Computed values

O solute at the Σ17 (530)[001] symmetrical tilt GB in bcc W, area per solute atom of 0.88 nm²
functional: r²SCAN
remark: only its sign was checked against measurements
Rice-Wang ΔW_sep per solute, no solute migration to a better surface site after cleavage (< 0 embrittling): -2.35 eV
areal change in separation energy caused by the solute, with no solute rearrangement to other sites on the fracture surface: -0.43 J/m2

Cu-for-Ni substitution at the Σ5 (210)[001] STGB of fluorite NiSi2, area per solute atom of 1.30 nm²
functional: r²SCAN
remark: not checked against measurements; the fracture surfaces are metastable; the cut leaves faces that lie above the crystal's plain ones
Rice-Wang strengthening energy per solute atom (positive = strengthening, negative = embrittling), solute in its most stable site on either fracture surface: -0.58 eV
solute-induced change in work of separation, with the solute at its most stable site on either fracture surface: -0.07 J/m2
solute segregation energy to the free surface of NiSi2, substitutional bulk reference, most favourable site on either fracture surface (negative favours segregation): -1.85 eV

Pd at the Σ7 (111) twist grain boundary in fcc Cu, one solute atom per 1.16 nm²
functional: r²SCAN
remark: only its sign was checked against measurements
Rice-Wang strengthening energy per solute atom (positive = strengthening, negative = embrittling), solute in its most stable site on either fracture surface: -0.18 eV
solute-induced change in work of separation, with the solute at its most stable site on either fracture surface: -0.02 J/m2

interstitial N at the coincidence interface of NiAl(110) with N-terminated wurtzite AlN(000-1), areal solute density 1/0.93 nm⁻², commensurate 8:11 surface cells, θ = 12.4°, ε(AlN) = 3.7%, -2.7%
functional: RPBE
remark: the same calculation in r2SCAN missed its lab check; an idealized interface, with no sites tried inside the AlN; on the faces it's nearly two separate defects; the conductor would break within itself first; includes a transfer of charge that parted faces wouldn't have
Δ(2γ_int) per solute atom in the Rice-Wang model, solute on the AlN fracture surface (negative = embrittling): -0.41 eV

P on the Sc site at the coincidence interface between Al3Sc(111) and N-terminated TiN(111), areal solute density 1/0.87 nm⁻², commensurate 1:4 surface cells, θ = 0°, ε(TiN) = -3.4%, -3.4%
functional: RPBE
remark: the same calculation in r2SCAN missed its lab check; an idealized interface, with no sites tried inside the TiN; the conductor would break within itself first
Δ(2γ_int) per solute atom in the Rice-Wang model, solute on the Al3Sc fracture surface (negative = embrittling): -0.25 eV

Bi segregant at the Σ3 (112)[1-10] STGB in bcc Mo, area per solute atom of 0.73 nm²
functional: r²SCAN
remark: only its sign was checked against measurements
Rice-Wang ΔW_sep per solute, no solute migration to a better surface site after cleavage (< 0 embrittling): -3.99 eV
areal change in separation energy caused by the solute, with no solute rearrangement to other sites on the fracture surface: -0.88 J/m2

substitutional Co on Al sites at the NiAl(110)/3C-SiC(111) interface (Si-terminated SiC), areal solute density 1/1.16 nm⁻², commensurate 10:14 surface cells, θ = 10.9°, ε(SiC) = 1.4%, -0.6%
functional: RPBE
remark: the same calculation in r2SCAN missed its lab check; an idealized interface, with no sites tried inside the SiC
Δ(2γ_int) per solute atom in the Rice-Wang model, solute on the NiAl fracture surface (negative = embrittling): 0.28 eV

Cl substituting for Si at the coincidence interface of B20 CoSi(001) with TiN(001), one solute atom per 0.77 nm², matched at 4:9 surface cells, rotated by 0°, TiN strained by -2.4% and -2.4%
functional: r²SCAN
remark: this method missed its lab check; an idealized interface, with no sites tried inside the TiN; r2SCAN probably overstates its magnetism; the host has moments that may be an artifact; the interface was relaxed in a higher electronic state
Δ(2γ_int) per solute atom in the Rice-Wang model, solute on the CoSi fracture surface (negative = embrittling): -2.10 eV
ΔW_sep (solute on the CoSi fracture surface): -0.44 J/m2

Al substituting for Ti at the coincidence interface of C54 TiSi2(001) with bcc Ta(110), 1 solute atom per 1.18 nm², 6:15 surface cell match, 10.7° rotation, Ta strained by 1.6% and 0.2%, a < b < c setting
functional: r²SCAN
remark: this method missed its lab check; an idealized interface, with no sites tried inside the Ta; the conductor would break within itself first
Δ(2γ_int) per solute atom in the Rice-Wang model, solute on the TiSi2 fracture surface (negative = embrittling): -0.35 eV
ΔW_sep (solute on the TiSi2 fracture surface): -0.05 J/m2

W-for-Si substitution at the Σ5 (310)[001] STGB of fluorite CoSi2, area per solute atom of 0.89 nm²
functional: GGA-PBEsol
remark: not checked against measurements; the fracture surfaces are metastable
Rice-Wang ΔW_sep per solute, no solute migration to a better surface site after cleavage (< 0 embrittling): 0.92 eV

Ag_Al at the Σ3 (111)[1-10] STGB in CsCl-type RuAl, area per solute atom of 0.62 nm²
functional: RPBE
remark: not checked against measurements; the fracture surfaces are metastable
Rice-Wang strengthening energy per solute atom (positive = strengthening, negative = embrittling), solute in its most stable site on either fracture surface: -1.06 eV

Se at the coincidence interface of Cu(111) with bcc Ta(110), one solute atom per 0.78 nm², matched at 14:10 surface cells, rotated by 10.2°, Ta strained by 3.1% and -2.7%
functional: r²SCAN
remark: this method missed its lab check; an idealized interface, with no sites tried inside the Ta; the conductor would break within itself first
Rice-Wang change in work of separation per solute atom, solute on the Ta fracture surface (negative if embrittling): -3.48 eV
change in work of separation per unit area (solute on the Ta fracture surface): -0.72 J/m2

Sb segregated at the Σ7 (21-30)[0001] symmetric tilt grain boundary in hcp Ru, area per solute atom of 0.61 nm²
functional: r²SCAN
remark: only its sign was checked against measurements; the host has moments that may be an artifact
Rice-Wang ΔW_sep per solute, no solute migration to a better surface site after cleavage (< 0 embrittling): -1.09 eV
areal change in separation energy caused by the solute, with no solute rearrangement to other sites on the fracture surface: -0.29 J/m2

interstitial oxygen at the (101) twin boundary in NiSi (MnP structure type), area per solute atom of 1.01 nm²
functional: GGA-PBEsol
remark: not checked against measurements; the fracture surfaces are metastable
Rice-Wang ΔW_sep per solute, no solute migration to a better surface site after cleavage (< 0 embrittling): -0.37 eV

Au at the Cu(111)/Ta2N(0001) coincidence interface (trigonal Ta2N, Ta-terminated), areal solute density 1/0.72 nm⁻², commensurate 13:9 surface cells, θ = 13.9°, ε(Ta2N) = -1.2%, -1.2%
functional: r²SCAN
remark: this method missed its lab check; an idealized interface, with no sites tried inside the Ta2N; the conductor would break within itself first
Δ(2γ_int) per solute atom in the Rice-Wang model, solute on the Ta2N fracture surface (negative = embrittling): -0.68 eV
ΔW_sep (solute on the Ta2N fracture surface): -0.15 J/m2

Ti substituting for Rh at the coincidence interface of RhAl(110) with O-terminated α-quartz SiO2(0001), one solute atom per 1.25 nm², matched at 10:6 surface cells, rotated by 0°, SiO2 strained by 0.9% and -1.1%
functional: r²SCAN
remark: this method missed its lab check; an idealized interface, with no sites tried inside the SiO2; the partner has distorted; the conductor would break within itself first; the fracture surfaces are metastable; the bare oxygen-rich face may have a lower form
Δ(2γ_int) per solute atom in the Rice-Wang model, solute on the RhAl fracture surface (negative = embrittling): 1.02 eV
ΔW_sep (solute on the RhAl fracture surface): 0.13 J/m2